La₂Ru₂Zn₁₅ (No. 166), 99Ru Mössbauer spectrum / DFT-r2SCAN / isomer shift against Ru metal (Ru): -0.51 mm/s / quadrupole coupling (Ru): 0.34 mm/s / field gradient Vzz (Ru): 4.38 ×10²¹ V/m² / field gradient's asymmetry (Ru): 0.00